{"compound": "IrSnSe3", "space_group": "No. 11", "method": "r2SCAN+rVV10", "principal EFG component Vzz at the Ir site [×10²¹ V/m²]": 8.44, "EFG asymmetry parameter η at the Ir site": 0.45, "magnitude of the Ir quadrupole coupling constant [MHz]": 166, "highest Ir NQR frequency [MHz]": 86.0}
{"compound": "AuRb2HCl6", "space_group": "No. 139", "method": "r2SCAN+rVV10", "principal EFG component Vzz at the Au site [×10²¹ V/m²]": -3.62, "EFG asymmetry parameter η at the Au site": 0.00}
{"compound": "Sn4Au4Zr3", "space_group": "No. 121", "method": "r2SCAN", "principal EFG component Vzz at the Au site [×10²¹ V/m²]": 5.59, "EFG asymmetry parameter η at the Au site": 0.44, "magnitude of the Au quadrupole coupling constant [MHz]": 74.0, "highest Au NQR frequency [MHz]": 38.2}
{"compound": "Pt2Ti5C3", "space_group": "No. 166", "method": "r2SCAN", "principal EFG component Vzz at the Pt site [×10²¹ V/m²]": 7.97, "EFG asymmetry parameter η at the Pt site": 0.00}
{"compound": "IrCr2MnO8", "space_group": "No. 65", "method": "r2SCAN+U", "principal EFG component Vzz at the Mn site [×10²¹ V/m²]": 3.10}
{"compound": "OsO3F2", "space_group": "No. 14", "method": "r2SCAN+rVV10", "principal EFG component Vzz at the Os site [×10²¹ V/m²]": -37.2, "EFG asymmetry parameter η at the Os site": 0.38, "magnitude of the Os quadrupole coupling constant [MHz]": 774, "highest Os NQR frequency [MHz]": 396}
{"compound": "AuCoZr2", "space_group": "No. 123", "method": "r2SCAN", "principal EFG component Vzz at the Au site [×10²¹ V/m²]": -12.9, "EFG asymmetry parameter η at the Au site": 0.00, "magnitude of the Au quadrupole coupling constant [MHz]": 171, "highest Au NQR frequency [MHz]": 85.3}
{"compound": "PtPdB", "space_group": "No. 31", "method": "r2SCAN", "principal EFG component Vzz at the Pt site [×10²¹ V/m²]": 13.6, "EFG asymmetry parameter η at the Pt site": 0.90}
{"compound": "TaCoRuIr", "space_group": "Pmmm", "method": "r2SCAN", "principal EFG component Vzz at the Ir site [×10²¹ V/m²]": 10.9, "EFG asymmetry parameter η at the Ir site": 0.40, "magnitude of the Ir quadrupole coupling constant [MHz]": 214, "highest Ir NQR frequency [MHz]": 110}
{"compound": "PtRh9W2", "space_group": "No. 123", "method": "r2SCAN", "principal EFG component Vzz at the Pt site [×10²¹ V/m²]": 3.46, "EFG asymmetry parameter η at the Pt site": 0.00}
{"compound": "PtPd3La2Ge4", "space_group": "No. 115", "method": "r2SCAN", "principal EFG component Vzz at the Pt site [×10²¹ V/m²]": -0.21, "EFG asymmetry parameter η at the Pt site": 0.00}
{"compound": "IrZnSr2O6", "space_group": "No. 2", "method": "r2SCAN", "principal EFG component Vzz at the Ir site [×10²¹ V/m²]": 1.96, "EFG asymmetry parameter η at the Ir site": 0.07, "magnitude of the Ir quadrupole coupling constant [MHz]": 38.7, "highest Ir NQR frequency [MHz]": 19.4}
{"compound": "HgCu4F12", "space_group": "No. 71", "method": "r2SCAN", "principal EFG component Vzz at the Hg site [×10²¹ V/m²]": 15.1, "EFG asymmetry parameter η at the Hg site": 0.19}
{"compound": "Sn2Au", "space_group": "No. 140", "method": "r2SCAN", "principal EFG component Vzz at the Au site [×10²¹ V/m²]": 7.42, "EFG asymmetry parameter η at the Au site": 0.00, "magnitude of the Au quadrupole coupling constant [MHz]": 98.1, "highest Au NQR frequency [MHz]": 49.1}
{"compound": "IrFe6Si", "space_group": "No. 123", "method": "r2SCAN", "principal EFG component Vzz at the Ir site [×10²¹ V/m²]": -3.41, "EFG asymmetry parameter η at the Ir site": 0.00, "magnitude of the Ir quadrupole coupling constant [MHz]": 67.2, "highest Ir NQR frequency [MHz]": 33.6}
{"compound": "Os2Sr6ON6", "space_group": "No. 148", "method": "r2SCAN", "principal EFG component Vzz at the Os site [×10²¹ V/m²]": 33.9, "EFG asymmetry parameter η at the Os site": 0.00}
{"compound": "Hg4Pd", "space_group": "No. 229", "method": "r2SCAN", "principal EFG component Vzz at the Hg site [×10²¹ V/m²]": -44.4, "EFG asymmetry parameter η at the Hg site": 0.00, "magnitude of the Hg quadrupole coupling constant [MHz]": 415, "highest Hg NQR frequency [MHz]": 208}
{"compound": "HgZn3C4O12", "space_group": "No. 155", "method": "r2SCAN", "principal EFG component Vzz at the Hg site [×10²¹ V/m²]": -6.61, "EFG asymmetry parameter η at the Hg site": 0.00, "magnitude of the Hg quadrupole coupling constant [MHz]": 61.9, "highest Hg NQR frequency [MHz]": 30.9}
{"compound": "Pt2Pd8Te", "space_group": "No. 12", "method": "r2SCAN", "principal EFG component Vzz at the Pt site [×10²¹ V/m²]": -6.33, "EFG asymmetry parameter η at the Pt site": 0.10}
{"compound": "PtRh2Co8", "space_group": "No. 12", "method": "r2SCAN", "principal EFG component Vzz at the Pt site [×10²¹ V/m²]": -2.01, "EFG asymmetry parameter η at the Pt site": 0.05}
{"compound": "La3Au2As4", "space_group": "C2/m", "method": "r2SCAN+rVV10", "principal EFG component Vzz at the Au site [×10²¹ V/m²]": 18.9, "EFG asymmetry parameter η at the Au site": 0.62, "magnitude of the Au quadrupole coupling constant [MHz]": 250, "highest Au NQR frequency [MHz]": 133}
{"compound": "Pu3HgK2O12", "space_group": "No. 2", "method": "r2SCAN+U", "principal EFG component Vzz at the Hg site [×10²¹ V/m²]": -58.3, "EFG asymmetry parameter η at the Hg site": 0.33, "magnitude of the Hg quadrupole coupling constant [MHz]": 546, "highest Hg NQR frequency [MHz]": 278}
{"compound": "Nb2Fe3Ir", "space_group": "P63/mmc", "method": "r2SCAN", "principal EFG component Vzz at the Ir site [×10²¹ V/m²]": 2.56, "EFG asymmetry parameter η at the Ir site": 0.00, "magnitude of the Ir quadrupole coupling constant [MHz]": 50.5, "highest Ir NQR frequency [MHz]": 25.2}
{"compound": "In2Pt2Y", "space_group": "No. 164", "method": "r2SCAN", "principal EFG component Vzz at the Pt site [×10²¹ V/m²]": -3.96, "EFG asymmetry parameter η at the Pt site": 0.00}
{"compound": "TaHgCsCl6", "space_group": "No. 149", "method": "r2SCAN+rVV10", "principal EFG component Vzz at the Hg site [×10²¹ V/m²]": 2.86, "EFG asymmetry parameter η at the Hg site": 0.00}
{"compound": "Pt8LaBaB2", "space_group": "No. 191", "method": "r2SCAN", "principal EFG component Vzz at the B site [×10²¹ V/m²]": -0.23, "magnitude of the B quadrupole coupling constant [MHz]": 0.230, "highest B NQR frequency [MHz]": 0.115}
{"compound": "OsLa7Cl12", "space_group": "No. 148", "method": "r2SCAN+rVV10", "principal EFG component Vzz at the Os site [×10²¹ V/m²]": -23.5, "EFG asymmetry parameter η at the Os site": 0.04, "magnitude of the Os quadrupole coupling constant [MHz]": 489, "highest Os NQR frequency [MHz]": 245}
{"compound": "Ba2PtGaAl2", "space_group": "P4mm", "method": "r2SCAN", "principal EFG component Vzz at the Pt site [×10²¹ V/m²]": 10.5, "EFG asymmetry parameter η at the Pt site": 0.00}
{"compound": "Ir2AuBe3", "space_group": "P4/mmm", "method": "r2SCAN", "principal EFG component Vzz at the Ir site [×10²¹ V/m²]": 6.71, "EFG asymmetry parameter η at the Ir site": 0.00, "magnitude of the Ir quadrupole coupling constant [MHz]": 132, "highest Ir NQR frequency [MHz]": 66.2, "principal EFG component Vzz at the Au site [×10²¹ V/m²]": -23.2, "EFG asymmetry parameter η at the Au site": 0.00}
{"compound": "AuBa2TeSe5", "space_group": "No. 36", "method": "r2SCAN+rVV10", "principal EFG component Vzz at the Au site [×10²¹ V/m²]": 24.1, "EFG asymmetry parameter η at the Au site": 0.52, "magnitude of the Au quadrupole coupling constant [MHz]": 319, "highest Au NQR frequency [MHz]": 167}
{"compound": "IrEu3O7", "space_group": "No. 63", "method": "r2SCAN", "principal EFG component Vzz at the Ir site [×10²¹ V/m²]": -19.7, "EFG asymmetry parameter η at the Ir site": 0.16, "magnitude of the Ir quadrupole coupling constant [MHz]": 389, "highest Ir NQR frequency [MHz]": 195}
{"compound": "Ba2PdAu", "space_group": "P4/mmm", "method": "r2SCAN", "principal EFG component Vzz at the Au site [×10²¹ V/m²]": -2.71, "EFG asymmetry parameter η at the Au site": 0.00, "magnitude of the Au quadrupole coupling constant [MHz]": 35.8, "highest Au NQR frequency [MHz]": 17.9}